DFT results

| formula | symmetry | method | volume [Å³ per atom] |
|---|---|---|---|
| K4PbNp3O12 | Im-3m | r2SCAN meta-GGA | 16.2 |
| Sr2InSbSe5 | Cmc21 | r2SCAN+rVV10 | 27.7 |